amorphous Ga-Zn-O with Ga:Zn = 5:1, H atom (neighbours Ga at 1.54 Å (which has 3 O), Zn at 2.23 Å (4 O); nearest O at 2.63 and 2.66 Å) at an O vacancy holding one H (charge 0; as H on metal; the missing O was bonded to 2 Ga and 1 Zn; nearest metals Ga at 1.6 Å, Zn at 2.1 Å, Ga at 2.8 Å, Ga at 3.1 Å and Ga at 3.2 Å) / LAK on r2SCAN geometries (remark: a learned potential made the glass; this form is never the stable one in HSE06) / atomic s spin population ρ_s in the PAW sphere 0.001 electrons
amorphous Ga-Zn oxide (Ga:Zn = 1:5), Zn atom (neighbours O at 1.89 and 1.97 Å; H at 1.58 Å; nearest metal Zn at 3.16 Å; 1.58 Å from the defect) at an O vacancy with one H 2.4 Å away (charge 0; as H on metal; the missing O was bonded to 1 Ga and 3 Zn; the metals nearest to the vacant site are Ga at 1.7 Å, Zn at 2.1 Å, Zn at 2.1 Å, Zn at 2.5 Å and Ga at 3.2 Å) / r²SCAN (remark: a learned potential made the glass; this form is never the stable one in HSE06) / atomic s spin population ρ_s in the PAW sphere -0.002 electrons / n_p↑ − n_p↓ within the atomic PAW sphere 0.011 electrons / d component of the site-projected spin magnetisation (PAW sphere) 0.010 electrons
amorphous In-Ga-Zn-O (In:Ga:Zn = 2:3:1), Zn atom (neighbours O at 1.97, 2.01, 2.02 and 2.24 Å; nearest metal Ga at 2.97 Å; 2.05 Å from the defect) at an O vacancy holding one H (charge 0; as H on metal; the missing O was bonded to 1 In, 2 Ga and 1 Zn; nearest metals Ga at 1.9 Å, Zn at 2.1 Å, Ga at 2.5 Å, In at 2.7 Å and Ga at 3.3 Å) / LAK on r2SCAN geometries (remark: a learned potential made the glass; it may ionize in a larger cell; this form is never the stable one in HSE06) / atomic s spin population ρ_s in the PAW sphere 0.034 electrons / n_p↑ − n_p↓ within the atomic PAW sphere 0.025 electrons / d component of the site-projected spin magnetisation (PAW sphere) 0.006 electrons
amorphous Ga-Zn-O with Ga:Zn = 2:1, Ga atom (neighbours O at 1.80, 1.88 and 1.99 Å; H at 1.79 Å; nearest metal Zn at 2.70 Å; 1.7 Å from the defect) at an O vacancy holding one H (charge 0; as H on metal; the missing O was bonded to 3 Ga; nearest metals Ga at 1.7 Å, Ga at 2.0 Å, Ga at 2.0 Å, Zn at 3.5 Å and Ga at 3.5 Å) / HSE06 on r2SCAN geometries (remark: a learned potential made the glass; this form is never the stable one in HSE06) / atomic s spin population ρ_s in the PAW sphere 0.030 electrons / n_p↑ − n_p↓ within the atomic PAW sphere 0.034 electrons / d component of the site-projected spin magnetisation (PAW sphere) 0.013 electrons
amorphous In-Ga-Zn-O (In:Ga:Zn = 4:2:3), O atom (neighbours Ga at 1.88 Å (which has 4 O), Ga at 1.97 Å (2 O), In at 2.12 Å (5 O), Zn at 2.31 Å (4 O); 2.64 Å from the defect) at an O vacancy holding one H (charge 0; as H on metal; the missing O was bonded to 1 In, 1 Ga and 1 Zn; nearest metals Ga at 2.1 Å, Zn at 2.2 Å, In at 2.5 Å, Zn at 3.0 Å and Zn at 3.5 Å) / LAK on r2SCAN geometries (remark: a learned potential made the glass; it may ionize in a larger cell; this form is never the stable one in HSE06) / atomic s spin population ρ_s in the PAW sphere 0.004 electrons / n_p↑ − n_p↓ within the atomic PAW sphere 0.048 electrons
amorphous In-Ga-Zn-O (In:Ga:Zn = 1:3:6), In atom (neighbours O at 2.04, 2.08, 2.17, 2.20 and 2.25 Å; nearest metal Ga at 3.11 Å; 2.75 Å from the defect) at an O vacancy holding one H (charge 0; as H on metal; the missing O was bonded to 1 In, 2 Ga and 1 Zn; nearest metals Zn at 1.7 Å, Ga at 1.9 Å, Ga at 2.3 Å, In at 2.7 Å and Ga at 3.2 Å) / HSE06 on r2SCAN geometries (remark: a learned potential made the glass; it may ionize in a larger cell; this form is never the stable one in HSE06) / atomic s spin population ρ_s in the PAW sphere 0.007 electrons / n_p↑ − n_p↓ within the atomic PAW sphere 0.001 electrons / d component of the site-projected spin magnetisation (PAW sphere) 0.000 electrons
amorphous Ga-Zn oxide (Ga:Zn = 1:1), Zn atom (neighbours O at 1.92, 1.98, 1.99 and 1.99 Å; nearest metal Zn at 2.97 Å; 4.12 Å from the defect) at an O vacancy holding one H (charge 0; as H on metal; the missing O was bonded to 2 Ga and 1 Zn; nearest metals Ga at 1.9 Å, Ga at 2.0 Å, Zn at 3.4 Å, Ga at 3.7 Å and Ga at 3.7 Å) / HSE06 on r2SCAN geometries (remark: a learned potential made the glass; this form is never the stable one in HSE06) / atomic s spin population ρ_s in the PAW sphere 0.002 electrons / n_p↑ − n_p↓ within the atomic PAW sphere 0.001 electrons / d component of the site-projected spin magnetisation (PAW sphere) 0.000 electrons
amorphous In-Ga-Zn oxide (In:Ga:Zn = 3:1:1), In atom (neighbours O at 2.11, 2.14, 2.15, 2.17 and 2.21 Å; nearest metal In at 3.14 Å; 5.03 Å from the defect) at an O vacancy holding one H (charge 0; as H on metal; the missing O was bonded to 1 In and 3 Zn; nearest metals Zn at 2.0 Å, Zn at 2.0 Å, In at 2.2 Å, Zn at 2.8 Å and In at 3.0 Å) / LAK on r2SCAN geometries (remark: a learned potential made the glass; it may ionize in a larger cell; this form is never the stable one in HSE06) / atomic s spin population ρ_s in the PAW sphere 0.004 electrons / n_p↑ − n_p↓ within the atomic PAW sphere 0.002 electrons / d component of the site-projected spin magnetisation (PAW sphere) 0.001 electrons
amorphous InGaZnO4 of low density (5.24 g/cm³), H atom (neighbours Ga at 1.61 Å (which has 3 O); nearest O at 2.77 and 2.77 Å) at an O vacancy holding one H (charge 0; as H on metal; the missing O was bonded to 2 In and 1 Ga; nearest metals Ga at 1.9 Å, In at 2.3 Å, In at 2.4 Å, In at 2.9 Å and Ga at 3.2 Å) / LAK on r2SCAN geometries (remark: a learned potential made the glass; this form is never the stable one in HSE06) / atomic s spin population ρ_s in the PAW sphere 0.010 electrons
amorphous In-Ga-Zn-O (In:Ga:Zn = 1:1:2), O atom (neighbours Zn at 2.04 Å (which has 5 O), Zn at 2.06 Å (4 O), In at 2.08 Å (4 O), In at 2.33 Å (6 O); 2.31 Å from the defect) at an O vacancy with one H 4.3 Å away (charge 0; as H on metal; the missing O was bonded to 2 In and 2 Zn; the metals nearest to the vacant site are Zn at 1.9 Å, In at 2.1 Å, Zn at 2.2 Å, Zn at 2.6 Å and Zn at 3.2 Å) / r²SCAN (remark: a learned potential made the glass; it may ionize in a larger cell; this form is never the stable one in HSE06) / atomic s spin population ρ_s in the PAW sphere 0.004 electrons / n_p↑ − n_p↓ within the atomic PAW sphere 0.051 electrons
amorphous Ga-Zn-O with Ga:Zn = 1:2, H atom (neighbours Zn at 1.67 Å (which has 3 O), Zn at 1.68 Å (3 O); nearest O at 2.59 and 2.68 Å) at an O vacancy with one H 2.1 Å away (charge 0; as H on metal; the missing O was bonded to 1 Ga and 3 Zn; the metals nearest to the vacant site are Ga at 1.7 Å, Zn at 2.1 Å, Zn at 2.4 Å, Zn at 2.4 Å and Zn at 3.3 Å) / LAK on r2SCAN geometries (remark: a learned potential made the glass; it may ionize in a larger cell; this form is never the stable one in HSE06) / atomic s spin population ρ_s in the PAW sphere 0.004 electrons
amorphous In-Ga-O with In:Ga = 3:1, In atom (neighbours O at 2.11, 2.14, 2.20 and 2.53 Å; nearest metal In at 3.30 Å; 2.01 Å from the defect) with the most spin in its sphere at an O vacancy holding one H (charge 0; as H on metal; the missing O was bonded to 2 In and 1 Ga; nearest metals In at 2.0 Å, Ga at 2.2 Å, Ga at 2.9 Å, In at 3.3 Å and In at 3.6 Å) / LAK on r2SCAN geometries (remark: a learned potential made the glass; it may ionize in a larger cell; this form is never the stable one in HSE06) / atomic s spin population ρ_s in the PAW sphere 0.222 electrons / n_p↑ − n_p↓ within the atomic PAW sphere 0.074 electrons / d component of the site-projected spin magnetisation (PAW sphere) -0.009 electrons
amorphous In-Zn-O with In:Zn = 1:1, In atom (neighbours O at 2.08, 2.09, 2.12 and 2.35 Å; H at 1.91 Å; nearest metal Zn at 3.03 Å; 1.91 Å from the defect) at an O vacancy holding one H (charge 0; as H on metal; the missing O was bonded to 1 In and 2 Zn; nearest metals Zn at 1.6 Å, In at 2.1 Å, Zn at 2.3 Å, In at 2.9 Å and Zn at 3.4 Å) / r²SCAN (remark: a learned potential made the glass; this form is never the stable one in HSE06) / atomic s spin population ρ_s in the PAW sphere 0.007 electrons / n_p↑ − n_p↓ within the atomic PAW sphere 0.009 electrons / d component of the site-projected spin magnetisation (PAW sphere) 0.002 electrons
amorphous In-Ga-Zn-O (In:Ga:Zn = 1:2:1), H atom (neighbours Ga at 1.59 Å (which has 3 O), Zn at 1.78 Å (3 O); nearest O at 2.15 and 2.53 Å) at an O vacancy with one H 3.4 Å away (charge 0; as H on metal; the missing O was bonded to 1 In, 2 Ga and 1 Zn; the metals nearest to the vacant site are In at 1.8 Å, Zn at 2.0 Å, Ga at 2.5 Å, Ga at 3.2 Å and Ga at 3.3 Å) / r²SCAN (remark: a learned potential made the glass; this form is never the stable one in HSE06) / atomic s spin population ρ_s in the PAW sphere -0.001 electrons
amorphous In-Ga-O with In:Ga = 1:2, H atom (neighbours Ga at 1.62 Å (which has 4 O), Ga at 1.93 Å (5 O); nearest O at 2.44 and 2.59 Å) at an O vacancy holding one H (charge 0; as H on metal; the missing O was bonded to 3 Ga; nearest metals Ga at 1.6 Å, Ga at 2.2 Å, Ga at 2.6 Å, Ga at 2.8 Å and Ga at 3.1 Å) / r²SCAN (remark: a learned potential made the glass; this form is never the stable one in HSE06) / atomic s spin population ρ_s in the PAW sphere 0.007 electrons
amorphous In-Ga-Zn-O (In:Ga:Zn = 1:4:1), In atom (neighbours O at 2.11, 2.13, 2.16, 2.23, 2.24 and 2.27 Å; nearest metal Ga at 3.03 Å; 5.25 Å from the defect) at an O vacancy (charge +1; the missing O was bonded to 2 Ga and 1 Zn; nearest metals Ga at 1.7 Å, Ga at 2.5 Å, Zn at 2.6 Å, Ga at 2.9 Å and Ga at 3.5 Å) / HSE06 on r2SCAN geometries (remark: a learned potential made the glass; it may ionize in a larger cell; this form is never the stable one in HSE06) / atomic s spin population ρ_s in the PAW sphere 0.003 electrons / n_p↑ − n_p↓ within the atomic PAW sphere 0.001 electrons / d component of the site-projected spin magnetisation (PAW sphere) 0.000 electrons